Calculated properties

We ran harmonic transition-state theory on r²SCAN+rVV10//rev-vdW-DF2 on the reaction CH3CCHCC* → CH3CCH* + C2* on Mo(321) (remark: the same calculation in rev-vdW-DF2 missed its lab check on barriers; the barrier may be far too high, as the path may not begin at the reactant's lowest pose) and found that its log10 of the forward rate constant in s⁻¹ (200 °C) is 6.3, its log10 of the forward rate constant in s⁻¹ (300 °C) is 7.4, its log10 of the forward rate constant in s⁻¹ (400 °C) is 8.2 and its log10 of the backward rate constant in s⁻¹ (300 °C, per site at unit coverages) is 0.0.

We ran harmonic transition-state theory on RPBE//rev-vdW-DF2 on the surface reaction SiHOCH(CH$_2$N(CH$_3$)$_2$)(CH$_3$)(ads) → SiOCH(CH$_2$N(CH$_3$)$_2$)(CH$_3$)(ads) + H(ads) on Ni(111) and found that its log10 of the forward rate constant in s⁻¹ (200 °C) is 13.0, its log10 of the forward rate constant in s⁻¹ (300 °C) is 13.0, its log10 of the forward rate constant in s⁻¹ (400 °C) is 13.1 and its log10 of the backward rate constant in s⁻¹ (300 °C, per site at unit coverages) is 9.9.

When the reaction Mo((CH3)3CN)2* → Mo((CH3)3CN)* + (CH3)3CN* on Si-terminated hexagonal MoSi2(10-11) is calculated with harmonic transition-state theory on RPBE//rev-vdW-DF2, the log10 of the forward rate constant in s⁻¹ (200 °C) is 9.2, the log10 of the forward rate constant in s⁻¹ (300 °C) is 9.9, the log10 of the forward rate constant in s⁻¹ (400 °C) is 10.4 and the log10 of the backward rate constant in s⁻¹ (300 °C, per site at unit coverages) is 5.7.

We ran harmonic transition-state theory on optB88-vdW//rev-vdW-DF2 on CH$_3$OH* dissociation into CH$_3$* and OH* on Cl-precovered Rh(111) (6.0 Cl/nm²) (lateral cell area: 1.01 nm²) (remark: the same calculation in rev-vdW-DF2 missed its lab check on clean surfaces' barriers) and found that its log10 of the forward rate constant in s⁻¹ (200 °C) is -6.5, its log10 of the forward rate constant in s⁻¹ (300 °C) is -3.2, its log10 of the forward rate constant in s⁻¹ (400 °C) is -1.0, its log10 of the backward rate constant in s⁻¹ (300 °C, per site at unit coverages) is -1.5 and its log10 of the reaction probability per collision from the gas (300 °C, if the layer doesn't block it) is -13.0.

When the reaction cyclo[CCHCHCHCHCH]* + O* → cyclo[CCHCHCCHCH]* + OH* on W(110) is calculated with harmonic transition-state theory on r²SCAN+rVV10//rev-vdW-DF2 (remark: the same calculation in rev-vdW-DF2 missed its lab check on barriers), the log10 of the forward rate constant in s⁻¹ (200 °C, per site at unit coverages) is -2.9, the log10 of the forward rate constant in s⁻¹ (300 °C, per site at unit coverages) is -0.2, the log10 of the forward rate constant in s⁻¹ (400 °C, per site at unit coverages) is 1.7 and the log10 of the backward rate constant in s⁻¹ (300 °C, per site at unit coverages) is 9.5.

When the conversion of adsorbed MoO$_2$Cl$_2$ and adsorbed SiI$_3$ into adsorbed MoO$_2$Cl and adsorbed SiClI$_3$ on Si-terminated Mo$_3$Si(110) is calculated with harmonic transition-state theory on rev-vdW-DF2 (remark: this method missed its lab check on barriers; close to its periodic image, so may depend on the cell's size; further bonds break past the saddle), the log10 of the forward rate constant in s⁻¹ (200 °C, per site at unit coverages) is 4.3, the log10 of the forward rate constant in s⁻¹ (300 °C, per site at unit coverages) is 5.8, the log10 of the forward rate constant in s⁻¹ (400 °C, per site at unit coverages) is 6.9 and the log10 of the backward rate constant in s⁻¹ (300 °C, per site at unit coverages) is 6.2.

When AlClI$_3$* → AlClI$_2$* + I* on Al/Ir-terminated IrAl(110) is calculated with harmonic transition-state theory on optB88-vdW//rev-vdW-DF2 (remark: the same calculation in rev-vdW-DF2 missed its lab check on barriers; a bond is so stretched that an adsorbate may be little more than its pieces; the saddle has no imaginary mode on a rigid slab; further bonds break past the saddle), the log10 of the forward rate constant in s⁻¹ (200 °C) is 12.1, the log10 of the forward rate constant in s⁻¹ (300 °C) is 12.1 and the log10 of the forward rate constant in s⁻¹ (400 °C) is 12.1.

When decomposition of adsorbed CCHCHC(C)C to adsorbed CCHCHCC and adsorbed atomic carbon on the Ru(10$\bar{1}$5) surface is calculated with harmonic transition-state theory on r²SCAN+rVV10//rev-vdW-DF2 (remark: the same calculation in rev-vdW-DF2 missed its lab check on barriers), the log10 of the forward rate constant in s⁻¹ (200 °C) is 1.9, the log10 of the forward rate constant in s⁻¹ (300 °C) is 3.9, the log10 of the forward rate constant in s⁻¹ (400 °C) is 5.4 and the log10 of the backward rate constant in s⁻¹ (300 °C, per site at unit coverages) is -6.2.

We ran harmonic transition-state theory on optB88-vdW//rev-vdW-DF2 on scission of surface-bound CH$_2$NCC into surface-bound CH$_2$ and CCN on the Ni/Si termination of NiSi(111) (remark: the same calculation in rev-vdW-DF2 missed its lab check on barriers) and found that its log10 of the forward rate constant in s⁻¹ (200 °C) is 2.4, its log10 of the forward rate constant in s⁻¹ (300 °C) is 4.6, its log10 of the forward rate constant in s⁻¹ (400 °C) is 6.1 and its log10 of the backward rate constant in s⁻¹ (300 °C, per site at unit coverages) is -3.3.

We ran harmonic transition-state theory on rev-vdW-DF2 on the reaction Al(CH3)3* → Al(CH3)2* + CH3* on Al-terminated θ-CuAl2(001) precovered with 2.2 hfac per nm² (1.83 nm² cell, hfac: hexafluoroacetylacetonate) (remark: this method missed its lab check on clean surfaces' barriers; the layer rearranges into a lower form than its reference; the surface itself rearranges; counts from the reactant's rearranged layer; the search may have missed a lower arrangement of the layer; may be too fast, as any rise to the separated fragments isn't counted) and found that its log10 of the forward rate constant in s⁻¹ (200 °C) is 4.2, its log10 of the forward rate constant in s⁻¹ (300 °C) is 5.3 and its log10 of the forward rate constant in s⁻¹ (400 °C) is 6.0.

When N(CH$_3$)$_2$(ads) → CH$_3$NCH$_2$(ads) + H(ads) on TiSi(210) (Si termination, b < c < a setting) is calculated with harmonic transition-state theory on RPBE//rev-vdW-DF2, the log10 of the forward rate constant in s⁻¹ (200 °C) is 2.7, the log10 of the forward rate constant in s⁻¹ (300 °C) is 4.5, the log10 of the forward rate constant in s⁻¹ (400 °C) is 5.8 and the log10 of the backward rate constant in s⁻¹ (300 °C, per site at unit coverages) is 7.2.

We ran harmonic transition-state theory on RPBE//rev-vdW-DF2 on Mo–Br bond cleavage in adsorbed MoBr, leaving Mo* and Br*, on Mo$_5$Si$_3$(110) with Si termination (remark: the barrier may be too low, as DFT didn't follow the whole path) and found that its log10 of the forward rate constant in s⁻¹ (200 °C) is 0.7, its log10 of the forward rate constant in s⁻¹ (300 °C) is 2.9, its log10 of the forward rate constant in s⁻¹ (400 °C) is 4.3 and its log10 of the backward rate constant in s⁻¹ (300 °C, per site at unit coverages) is 6.6.

When the reaction NH3* + F* → NH2* + HF* on Si-terminated CoSi2(111) is calculated with harmonic transition-state theory on r²SCAN+rVV10//rev-vdW-DF2 (remark: the same calculation in rev-vdW-DF2 missed its lab check on barriers; a lower minimum lies just before the saddle), the log10 of the forward rate constant in s⁻¹ (200 °C, per site at unit coverages) is -0.9, the log10 of the forward rate constant in s⁻¹ (300 °C, per site at unit coverages) is 1.5 and the log10 of the forward rate constant in s⁻¹ (400 °C, per site at unit coverages) is 3.2.

When the decomposition of adsorbed SiClN(C(CH$_3$)(NCH$_3$))(CH$_3$) to adsorbed SiN(C(CH$_3$)(NCH$_3$))(CH$_3$) and an adsorbed chlorine atom on the silicon-terminated (111) surface of NiSi$_2$ is calculated with harmonic transition-state theory on r²SCAN+rVV10//rev-vdW-DF2 (remark: the same calculation in rev-vdW-DF2 missed its lab check on barriers), the log10 of the forward rate constant in s⁻¹ (200 °C) is 5.5, the log10 of the forward rate constant in s⁻¹ (300 °C) is 6.6, the log10 of the forward rate constant in s⁻¹ (400 °C) is 7.5 and the log10 of the backward rate constant in s⁻¹ (300 °C, per site at unit coverages) is 5.8.

When the reaction CH2NH2* → CH2* + NH2* on Al/Ni-terminated NiAl(110) is calculated with harmonic transition-state theory on RPBE//rev-vdW-DF2, the log10 of the forward rate constant in s⁻¹ (200 °C) is 1.7, the log10 of the forward rate constant in s⁻¹ (300 °C) is 3.8, the log10 of the forward rate constant in s⁻¹ (400 °C) is 5.3 and the log10 of the backward rate constant in s⁻¹ (300 °C, per site at unit coverages) is 4.8.

We ran harmonic transition-state theory on RPBE//rev-vdW-DF2 on Ta(NH$_3$)I$_2$(ads) → TaI$_2$(ads) + NH$_3$(ads) on ε-TaN(10$\bar{1}$1) (N termination) and found that its log10 of the forward rate constant in s⁻¹ (200 °C) is 4.2, its log10 of the forward rate constant in s⁻¹ (300 °C) is 5.9, its log10 of the forward rate constant in s⁻¹ (400 °C) is 7.1 and its log10 of the backward rate constant in s⁻¹ (300 °C, per site at unit coverages) is 5.1.

We ran harmonic transition-state theory on r²SCAN+rVV10//rev-vdW-DF2 on the reaction TiH(N(CH3)2)2Cl* + H* → Ti(N(CH3)2)2Cl* + H2* on Al-terminated Al3Ti(110) (remark: the same calculation in rev-vdW-DF2 missed its lab check on barriers; the saddle is only one stage's, and another may be higher; DFT didn't follow the whole path) and found that its log10 of the forward rate constant in s⁻¹ (200 °C, per site at unit coverages) is 4.4, its log10 of the forward rate constant in s⁻¹ (300 °C, per site at unit coverages) is 5.9, its log10 of the forward rate constant in s⁻¹ (400 °C, per site at unit coverages) is 7.0 and its log10 of the backward rate constant in s⁻¹ (300 °C, per site at unit coverages) is 6.2.

When the reaction Sc(acac)3* → Sc(acac)2* + acac* on Al/Sc-terminated Al3Sc(111) (acac: acetylacetonate) is calculated with harmonic transition-state theory on rev-vdW-DF2 (remark: this method missed its lab check on barriers; DFT didn't follow the whole path), the log10 of the forward rate constant in s⁻¹ (200 °C) is 7.2, the log10 of the forward rate constant in s⁻¹ (300 °C) is 8.2, the log10 of the forward rate constant in s⁻¹ (400 °C) is 8.9, the log10 of the backward rate constant in s⁻¹ (300 °C, per site at unit coverages) is 8.0 and the log10 of the reaction probability per collision from the gas (300 °C) is 0.0.

We ran harmonic transition-state theory on r²SCAN+rVV10//rev-vdW-DF2 on the reaction Al(Me-amd)* → Al* + Me-amd* on Al/Co-terminated CoAl(110) (Me-amd: N,N'-dimethylacetamidinate) (remark: the same calculation in rev-vdW-DF2 missed its lab check on barriers; a much lower path may exist; DFT didn't follow the whole path; the slab's lower magnetic state isn't used) and found that its log10 of the forward rate constant in s⁻¹ (200 °C) is -5.8, its log10 of the forward rate constant in s⁻¹ (300 °C) is -3.0, its log10 of the forward rate constant in s⁻¹ (400 °C) is -1.0 and its log10 of the backward rate constant in s⁻¹ (300 °C, per site at unit coverages) is 4.2.

When the reaction CH2NH2* → CHNH2* + H* on Si-terminated C49-TiSi2(021) (axes a < c < b) is calculated with harmonic transition-state theory on optB88-vdW//rev-vdW-DF2 (remark: the same calculation in rev-vdW-DF2 missed its lab check on barriers), the log10 of the forward rate constant in s⁻¹ (200 °C) is -0.2, the log10 of the forward rate constant in s⁻¹ (300 °C) is 2.1, the log10 of the forward rate constant in s⁻¹ (400 °C) is 3.8 and the log10 of the backward rate constant in s⁻¹ (300 °C, per site at unit coverages) is 5.4.

We ran harmonic transition-state theory on RPBE//rev-vdW-DF2 on CH$_3$CH$_2$CH$_3$* -> CH$_3$CH$_2$CH$_2$* + H* on γ-TiAl(110) with Al termination (remark: the reactant is unbound in this method, so this means little) and found that its log10 of the forward rate constant in s⁻¹ (200 °C) is -4.9, its log10 of the forward rate constant in s⁻¹ (300 °C) is -2.0 and its log10 of the forward rate constant in s⁻¹ (400 °C) is 0.1.

We ran harmonic transition-state theory on r²SCAN+rVV10//rev-vdW-DF2 on Mo(NH)Cl* → Mo(HCl)N* on the Mo/N-terminated β-Mo$_2$N(001) surface (remark: the same calculation in rev-vdW-DF2 missed its lab check on barriers; a lower path, on which other bonds change too, may exist; a much lower path may exist) and found that its log10 of the forward rate constant in s⁻¹ (200 °C) is -21.2, its log10 of the forward rate constant in s⁻¹ (300 °C) is -15.1, its log10 of the forward rate constant in s⁻¹ (400 °C) is -10.7 and its log10 of the backward rate constant in s⁻¹ (300 °C) is 5.3.

We ran harmonic transition-state theory on RPBE//rev-vdW-DF2 on the reaction Cu(hfac)(cod)* + H* → Cu(cod)* + Hhfac* on Cu(111) (Hhfac: hexafluoroacetylacetone (enol), cod: 1,5-cyclooctadiene, hfac: hexafluoroacetylacetonate) (remark: DFT didn't follow the whole path) and found that its log10 of the forward rate constant in s⁻¹ (200 °C, per site at unit coverages) is 4.6, its log10 of the forward rate constant in s⁻¹ (300 °C, per site at unit coverages) is 6.3 and its log10 of the forward rate constant in s⁻¹ (400 °C, per site at unit coverages) is 7.5.

We ran harmonic transition-state theory on optB88-vdW//rev-vdW-DF2 on the surface reaction SiCl$_3$F* → SiCl$_2$F* + Cl* on the Ni-terminated δ-Ni$_2$Si(100) surface (axes b < a < c) (remark: the same calculation in rev-vdW-DF2 missed its lab check on barriers) and found that its log10 of the forward rate constant in s⁻¹ (200 °C) is 8.4, its log10 of the forward rate constant in s⁻¹ (300 °C) is 9.1, its log10 of the forward rate constant in s⁻¹ (400 °C) is 9.6, its log10 of the backward rate constant in s⁻¹ (300 °C, per site at unit coverages) is -0.1 and its log10 of the reaction probability per collision from the gas (300 °C) is -0.3.

When the reaction IrCp(CO)2* + O* → Ir(cyclo[CCHCHCHCH])(CO)2* + OH* on Ir(111) is calculated with harmonic transition-state theory on optB88-vdW//rev-vdW-DF2 (remark: the same calculation in rev-vdW-DF2 missed its lab check on barriers), the log10 of the forward rate constant in s⁻¹ (200 °C, per site at unit coverages) is 1.3, the log10 of the forward rate constant in s⁻¹ (300 °C, per site at unit coverages) is 3.5, the log10 of the forward rate constant in s⁻¹ (400 °C, per site at unit coverages) is 5.0 and the log10 of the backward rate constant in s⁻¹ (300 °C, per site at unit coverages) is 2.5.

When the RhSi(011) surface reaction SiHOC(CH$_3$)(CHC(CH$_3$)(O)) → SiOC(CH$_3$)(CHC(CH$_3$)(O)) + H (all species adsorbed, Si termination, MnP prototype, axes b < a < c) is calculated with harmonic transition-state theory on rev-vdW-DF2 (remark: this method missed its lab check on barriers), the log10 of the forward rate constant in s⁻¹ (200 °C) is 5.5, the log10 of the forward rate constant in s⁻¹ (300 °C) is 6.9, the log10 of the forward rate constant in s⁻¹ (400 °C) is 7.9 and the log10 of the backward rate constant in s⁻¹ (300 °C, per site at unit coverages) is 11.4.

We ran harmonic transition-state theory on RPBE//rev-vdW-DF2 on dissociation of adsorbed AlH$_3$ into AlH$_2$* and H* on Al-terminated Al$_3$Ta(110) and found that its log10 of the forward rate constant in s⁻¹ (200 °C) is 6.6, its log10 of the forward rate constant in s⁻¹ (300 °C) is 7.9, its log10 of the forward rate constant in s⁻¹ (400 °C) is 8.8 and its log10 of the reaction probability per collision from the gas (300 °C) is 0.0.

We ran harmonic transition-state theory on RPBE//rev-vdW-DF2 on cleavage of chlorine from surface-bound SiHCl, with SiH and Cl both staying adsorbed, on tetragonal WSi$_2$(112) terminated by silicon and found that its log10 of the forward rate constant in s⁻¹ (200 °C) is 9.7, its log10 of the forward rate constant in s⁻¹ (300 °C) is 10.2 and its log10 of the forward rate constant in s⁻¹ (400 °C) is 10.5.

When CH$_3$O* -> HCHO* + H* on IrSi(011) with Si termination, in the b < a < c setting is calculated with harmonic transition-state theory on r²SCAN+rVV10//rev-vdW-DF2 (remark: the same calculation in rev-vdW-DF2 missed its lab check on barriers), the log10 of the forward rate constant in s⁻¹ (200 °C) is 0.7, the log10 of the forward rate constant in s⁻¹ (300 °C) is 2.7, the log10 of the forward rate constant in s⁻¹ (400 °C) is 4.0 and the log10 of the backward rate constant in s⁻¹ (300 °C, per site at unit coverages) is 4.6.

We ran harmonic transition-state theory on RPBE//rev-vdW-DF2 on dissociation of adsorbed SiBr$_3$CH$_3$ into SiBr$_2$CH$_3$* and Br* on Si-terminated TaSi$_2$(10$\bar{1}$2) (remark: the reactant is unbound in this method, so this means little) and found that its log10 of the forward rate constant in s⁻¹ (200 °C) is 5.6, its log10 of the forward rate constant in s⁻¹ (300 °C) is 6.8 and its log10 of the forward rate constant in s⁻¹ (400 °C) is 7.6.